{"compound": "SnAlMn4C2", "space_group": "P-6m2", "method": "r2SCAN", "net magnetic moment [μB per atom]": 0.0}
{"compound": "GdSiBr", "space_group": "P-3m1", "method": "r²SCAN+rVV10", "net magnetic moment [μB per atom]": 0.0}
{"compound": "La2Y3In", "space_group": "Cmmm", "method": "r2SCAN", "net magnetic moment [μB per atom]": 0.0}
{"compound": "FeCu2Zn", "space_group": "P4mm", "method": "r2SCAN", "net magnetic moment [μB per atom]": 0.7}
{"compound": "Rb3PdBr6", "space_group": "P21/c", "method": "r²SCAN+rVV10", "net magnetic moment [μB per atom]": 0.0}
{"compound": "Gd6Cs2N2Te7", "space_group": "C2/m", "method": "r²SCAN+rVV10", "net magnetic moment [μB per atom]": 0.0}
{"compound": "In2MnF6", "space_group": "P-1", "method": "r²SCAN+U", "net magnetic moment [μB per atom]": 0.0}
{"compound": "CeAg2Rb3Br9", "space_group": "C2/m", "method": "r²SCAN+rVV10", "net magnetic moment [μB per atom]": 0.1}
{"compound": "Cr4PbS8", "space_group": "C2/m", "method": "r2SCAN", "net magnetic moment [μB per atom]": 0.8}
{"compound": "ordered Hf0.75Ti0.25Zn", "space_group": "P4/mmm", "method": "r2SCAN", "net magnetic moment [μB per atom]": 0.0}
{"compound": "AlCuZr", "space_group": "Imma", "method": "r2SCAN", "net magnetic moment [μB per atom]": 0.4}
{"compound": "MnPd4Ag", "space_group": "Pmmm", "method": "r2SCAN", "net magnetic moment [μB per atom]": 0.0}
{"compound": "MnNiF6", "space_group": "R-3", "method": "r²SCAN+U", "net magnetic moment [μB per atom]": 0.6, "experiment": "saturation moment per atom = 0.569 μB (LiSbF6 type, 4.2 K, magnetization vs 1/H)"}
{"compound": "MnMgO2", "space_group": "Fd-3m", "method": "r²SCAN+U", "net magnetic moment [μB per atom]": 0.0}
{"compound": "VLaO3", "space_group": "Imma", "method": "r²SCAN+U", "net magnetic moment [μB per atom]": 0.0}
{"compound": "AlZnY", "space_group": "Pnma", "method": "r2SCAN", "net magnetic moment [μB per atom]": 0.1}
{"compound": "TaGd3O7", "space_group": "Pnma", "method": "r2SCAN", "net magnetic moment [μB per atom]": 0.0}
{"compound": "U3O7F", "space_group": "Amm2", "method": "r²SCAN+U", "net magnetic moment [μB per atom]": 0.0}
{"compound": "MnSn2O6", "space_group": "P42/mnm", "method": "r²SCAN+U", "net magnetic moment [μB per atom]": 0.3}
{"compound": "V2Fe5SiB2", "space_group": "P4/mbm", "method": "r2SCAN", "net magnetic moment [μB per atom]": 0.0}
{"compound": "C12H10CuN2O8", "space_group": "P-1", "method": "r²SCAN+rVV10", "net magnetic moment [μB per atom]": 0.0}
{"compound": "Fe2PbCl6", "space_group": "C2/c", "method": "r²SCAN+U+rVV10", "net magnetic moment [μB per atom]": 0.0}
{"compound": "Pt2RhLa8", "space_group": "C2/m", "method": "r2SCAN", "net magnetic moment [μB per atom]": 0.1}
{"compound": "NiPd3Se6", "space_group": "R3", "method": "r2SCAN", "net magnetic moment [μB per atom]": 0.0}